crystal, symmetry, functional, remark, formation energy from the elements [eV/atom]
Y2PdAuAl4, Amm2, r2SCAN+rVV10, -, -0.80
Ge7Si5C2, R3m, hybrid DFT (HSE06), doubtful: it includes the strain energy of another functional's geometry, 0.39